Ce3Ta2N6 [I4/mmm, No. 139]
functional: r2SCAN
shortest Ta–N distance: 1.95 angstrom
shortest Ce–N distance: 2.36 angstrom

NbRh5Ge [P4/mmm, No. 123]
functional: r2SCAN
shortest Rh–Ge distance: 2.47 angstrom
shortest Nb–Rh distance: 2.71 angstrom
Rh–Rh nearest-neighbor distance: 2.71 angstrom